Ir2TaV [P4/mmm], superlattice, 3/3 stacking by SOGGA → calculated band gap 0.00 eV
CaHLi2P [Cmcm] by HSE06 hybrid DFT → calculated band gap 1.92 eV
ZrNbFe [Pmmn], 2 + 2 superlattice by PBEsol+DMFT → calculated band gap 0.00 eV
V2CoIrNi2Si6 [Pm], 1 + 1 superlattice by r2SCAN+rVV10 → calculated band gap 0.25 eV
C4LaY [P4/mmm], superlattice, 1/1 stacking by DFT (PBEsol) → calculated band gap 0.00 eV
TaFe2Ni2Zn [P-4m2], 2 + 2 superlattice by HSE06 hybrid DFT → calculated band gap 0.00 eV
CaGa4La [F-43m] by HSE06 hybrid DFT → calculated band gap 0.00 eV
RuSiTe4 [P21/c], superlattice, 1/1 stacking by BEEF-vdW → calculated band gap 0.00 eV
CsRbCaMgSb2 [Pmm2], 1 + 1 superlattice by HSE06 hybrid DFT → calculated band gap 1.73 eV
SSb2Se2, 2D sheet, 2L, parallel orientation, Se eclipsing Se by r2SCAN+D4 → calculated band gap 0.64 eV
Ga2LaPt2 [P4/nmm] by WC → calculated band gap 0.00 eV
H2In2SSe [P1], superlattice, 1/1 stacking by HSE06+D3 → calculated band gap 2.31 eV